DFT results

crystal, method, remark, "intrinsic activation energy of the surface step, from the adsorbed reactant [eV]"
CH2CH(CH2)O* dissociation to CH2CHCH2* + O* at the (211) surface of iridium, r2SCAN+rVV10//rev-vdW-DF2, the same calculation in rev-vdW-DF2 missed its lab check, 0.69